1. TaNbNi14 (P4/mmm): r2SCAN plasma energy 2.58 eV, Fermi-surface rms average of v_F 2.00 ×10⁵ m/s, ρ_0 × λ 19.9 ×10⁻¹⁶ Ω m², lowest free-carrier plasma energy 1.91 eV, maximum plasma frequency 2.85 eV, product of bulk resistivity and mean free path (ρ_0λ) along the optimal axis 17.0 ×10⁻¹⁶ Ω m²
2. orthorhombic Al5Fe2Zr (Cmme): r2SCAN plasma energy 1.98 eV, Fermi-surface rms average of v_F 2.08 ×10⁵ m/s, ρ_0 × λ 29.3 ×10⁻¹⁶ Ω m², lowest free-carrier plasma energy 1.51 eV, maximum plasma frequency 2.38 eV, product of bulk resistivity and mean free path (ρ_0λ) along the optimal axis 23.2 ×10⁻¹⁶ Ω m²